Compound	Symmetry	Functional	Energy of formation [eV/atom]
Ca2PtInGaAs3	P3m1	r2SCAN+rVV10	-0.86